Calculated properties

Zr<sub>6</sub>CoZn intermetallic (#139) by r2SCAN => mean Bader charge (Zr) 0.43 e, mean Bader charge (Co) -1.37 e, mean Bader charge (Zn) -1.20 e
silver tungsten selenide Ag<sub>2</sub>WSe<sub>4</sub> (#121) by r2SCAN+rVV10 => mean Bader charge (Ag) 0.29 e, mean Bader charge (W) 1.39 e, mean Bader charge (Se) -0.49 e
Sr<sub>3</sub>Rh<sub>7</sub>Zn<sub>2</sub> intermetallic (#166) by r2SCAN => mean Bader charge (Sr) 1.32 e, mean Bader charge (Rh) -0.63 e, mean Bader charge (Zn) 0.24 e
K4La3NpTe8 (R-3m) by r2SCAN+rVV10 => mean Bader charge (K) 0.80 e, mean Bader charge (La) 1.76 e, mean Bader charge (Np) 1.70 e, mean Bader charge (Te) -1.27 e
silver bismuth sulphide (#15) by r2SCAN => mean Bader charge (Ag) 0.45 e, mean Bader charge (Bi) 1.27 e, mean Bader charge (S) -0.86 e
BaAu<sub>6</sub>Al<sub>2</sub>Sn<sub>2</sub> intermetallic (#2) by r2SCAN => mean Bader charge (Ba) 1.44 e, mean Bader charge (Au) -1.05 e, mean Bader charge (Al) 1.93 e, mean Bader charge (Sn) 0.50 e
Na2UNpO6 (P21/c) by r2SCAN+U => mean Bader charge (Na) 0.89 e, mean Bader charge (U) 2.83 e, mean Bader charge (Np) 2.72 e, mean Bader charge (O) -1.22 e
LiMg<sub>3</sub>Zn intermetallic (#63) by r2SCAN => mean Bader charge (Li) 0.83 e, mean Bader charge (Mg) 0.95 e, mean Bader charge (Zn) -3.48 e
zirconium tantalum carbide Zr<sub>5</sub>TaC<sub>6</sub> (#12) by r2SCAN => mean Bader charge (Zr) 2.00 e, mean Bader charge (Ta) 2.05 e, mean Bader charge (C) -2.01 e
BaCa5Zn6 (Cmmm) by r2SCAN => mean Bader charge (Ba) 0.96 e, mean Bader charge (Ca) 1.29 e, mean Bader charge (Zn) -1.24 e
Hf<sub>4</sub>CoCu<sub>3</sub> intermetallic (#25) by r2SCAN => mean Bader charge (Hf) 1.38 e, mean Bader charge (Co) -1.52 e, mean Bader charge (Cu) -1.34 e
La<sub>2</sub>Cu<sub>3</sub>Ag intermetallic (#69) by r2SCAN => mean Bader charge (La) 1.45 e, mean Bader charge (Cu) -0.67 e, mean Bader charge (Ag) -0.89 e
CaLaPd<sub>2</sub>Al<sub>4</sub> intermetallic (#38) by r2SCAN => mean Bader charge (Ca) 1.37 e, mean Bader charge (La) 1.40 e, mean Bader charge (Pd) -3.08 e, mean Bader charge (Al) 0.85 e
FeZn3 (P63/mmc) by r2SCAN => mean Bader charge (Fe) 0.13 e, mean Bader charge (Zn) -0.04 e
PrSn2 (Cmmm) by r2SCAN => mean Bader charge (Pr) 1.35 e, mean Bader charge (Sn) -0.68 e
Mg<sub>7</sub>FeSi<sub>4</sub>O<sub>16</sub> (#2) by r2SCAN+U => mean Bader charge (Mg) 1.77 e, mean Bader charge (Fe) 1.46 e, mean Bader charge (Si) 3.30 e, mean Bader charge (O) -1.69 e